Simulation summary

r2SCAN gives the (11-20) facet of Sc$_3$S$_2$ (R-3m, No. 166) (3.6 Å thick film) a density of states within about 0.2 eV of the Fermi level of 1.365 states/eV per atom. mBEEF gives the (100) surface of Sr2GaSbP (P21/m) (13.9 Å film) a density of states within about 0.2 eV of the Fermi level of 0.363 states/eV per atom. r2SCAN gives the (110) facet of Hf$_5$Rh$_4$Zn (P4/mmm, No. 123) (9.3 Å thick film) a density of states within about 0.2 eV of the Fermi level of 0.586 states/eV per atom. r2SCAN+SOC predicts that Ca$_2$PtPd (Fm-3m, No. 225) has a density of states within about 0.2 eV of the Fermi level of 0.231 states/eV per atom and a mean Fermi velocity of 4.989 10⁵ m/s. r2SCAN predicts that the (001) facet of Ti$_2$NbIn (Cmcm, No. 63) (7.1 Å thick film) has a density of states within about 0.2 eV of the Fermi level of 1.381 states/eV per atom. SOGGA gives the (100) facet of InSnBi (I4mm, No. 107) (9.0 Å thick film) (remark: doubtful) a density of states within about 0.2 eV of the Fermi level of 0.523 states/eV per atom. PBEsol gives the (100) facet of Ag$_2$CuSbTe$_4$ (I-42m, No. 121) (15.5 Å thick film) a density of states within about 0.2 eV of the Fermi level of 0.539 states/eV per atom. PBEsol predicts that Ni$_5$Ge (C2/m, No. 12) has a density of states within about 0.2 eV of the Fermi level of 1.298 states/eV per atom, a spin polarisation near the Fermi level of -22.84 %, a shear modulus (Hill average) of 76.56 GPa, a Young's modulus (Hill average) of 206.1 GPa, a largest spin moment on one atom of 0.176 μB and a Poisson's ratio (Hill average) of 0.346. optB86b-vdW gives the (101) facet of Hf$_2$Rh$_2$Au (P4/mbm, No. 127) (10.3 Å thick film) (remark: doubtful) a density of states within about 0.2 eV of the Fermi level of 0.640 states/eV per atom. HSE03 predicts that the (001) facet of Sc$_6$Rh$_5$Ge (Immm, No. 71) (13.7 Å thick film) has a density of states within about 0.2 eV of the Fermi level of 0.450 states/eV per atom. HSE06 predicts that the (001) facet of Sc$_2$Zr$_2$N$_3$ (C2/m, No. 12) (10.9 Å thick film) has a density of states within about 0.2 eV of the Fermi level of 0.386 states/eV per atom. vdW-DF2 predicts that the (100) surface of Sc2Ti2Ge2N (I4/mmm) (10.0 Å film) has a density of states within about 0.2 eV of the Fermi level of 0.921 states/eV per atom. r2SCAN predicts that the (100) facet of Ti$_2$RuSi$_2$ (P4/mbm, No. 127) (6.1 Å thick film) has a density of states within about 0.2 eV of the Fermi level of 0.703 states/eV per atom. optB88-vdW gives the (10-11) facet of Pd$_3$S$_2$ (R32, No. 155) (17.5 Å thick film) a density of states within about 0.2 eV of the Fermi level of 0.406 states/eV per atom. mBEEF gives the (100) surface of TiSiNbGe3 (C2) (6.4 Å film) a density of states within about 0.2 eV of the Fermi level of 0.512 states/eV per atom. HSE06 predicts that the (10-10) facet of YbZnSn (P6$_3$mc, No. 186) (15.9 Å thick film) (remark: doubtful) has a density of states within about 0.2 eV of the Fermi level of 0.359 states/eV per atom. AM05 gives a slab cut parallel to the (100) plane of FePt$_2$Ni$_8$ (≈12-Å-thick layer with the outermost Pt substituted by Pd, indices in the ordered crystal's lattice basis) a density of states within about 0.2 eV of the Fermi level of 1.198 states/eV per atom, a spin polarisation near the Fermi level of -70.61 % and a largest spin moment on one atom of 2.712 μB. SG4 predicts that a slab cut parallel to the (110) plane of TiTaMoIr (~9 Å thick, outermost Ir replaced by Rh) has a density of states within about 0.2 eV of the Fermi level of 0.681 states/eV per atom. HISS predicts that the (100) facet of tricopper germanide (I4/mmm, No. 139) (14.7 Å thick film) (remark: doubtful) has a density of states within about 0.2 eV of the Fermi level of 0.302 states/eV per atom. PBEsol predicts that the (101) facet of Hf$_4$NbZn$_5$ (P4/mmm, No. 123) (9.8 Å thick film) has a density of states within about 0.2 eV of the Fermi level of 0.913 states/eV per atom. r2SCAN+SOC gives the (0001) surface of PdAu3 (P63/mmc) (9.4 Å film) (remark: doubtful) a density of states within about 0.2 eV of the Fermi level of 0.383 states/eV per atom. LDA predicts that TiMoC (R3m) has a density of states within about 0.2 eV of the Fermi level of 0.769 states/eV per atom and a mean Fermi velocity of 2.544 10⁵ m/s. r2SCAN gives the (10-10) surface of ZrCoZn (P-62m) (11.7 Å film) a density of states within about 0.2 eV of the Fermi level of 0.773 states/eV per atom. HSE06 predicts that the (11-20) facet of HfTi$_3$Bi$_2$P$_2$ (P3m1, No. 156) (7.3 Å thick film) has a density of states within about 0.2 eV of the Fermi level of 0.440 states/eV per atom. HISS predicts that the (001) facet of Sr$_3$MgIn (Cmcm, No. 63) (11.5 Å thick film) has a density of states within about 0.2 eV of the Fermi level of 0.543 states/eV per atom. r2SCAN gives a sheet of ZrReSe4 (C2/m) (1 layer) (remark: doubtful: the cells may differ in a second way, such as a distortion that only some of them made, so their differences needn't come from the stated change) a density of states within about 0.2 eV of the Fermi level of 0.454 states/eV per atom. r2SCAN+SOC predicts that the (110) facet of Hf$_2$ZnIn (P4/mmm, No. 123) (6.4 Å thick film) has a density of states within about 0.2 eV of the Fermi level of 0.942 states/eV per atom. PBEsol gives the (110) surface of HfMnIrRh (F-43m) (4.4 Å film) a density of states within about 0.2 eV of the Fermi level of 0.774 states/eV per atom, a spin polarisation near the Fermi level of 12.04 % and a largest spin moment on one atom of 3.723 μB. HSE06 predicts that the (101) facet of Nb$_4$VMn$_5$ (P4/mmm, No. 123) (8.8 Å thick film) has a density of states within about 0.2 eV of the Fermi level of 0.380 states/eV per atom. SCAN+rVV10 predicts that a sheet of PtTa2S6 (C2/m) (1 layer) has a density of states within about 0.2 eV of the Fermi level of 0.116 states/eV per atom. HSE06 gives the (010) facet of PdNiTe (Pnma, No. 62) (9.4 Å thick film) a density of states within about 0.2 eV of the Fermi level of 0.444 states/eV per atom. HSE06 predicts that PdSbF6 (Fm-3m) (remark: doubtful: the cells may be in different spin or electronic states, so their differences needn't come from the stated change) has a density of states within about 0.2 eV of the Fermi level of 0.683 states/eV per atom.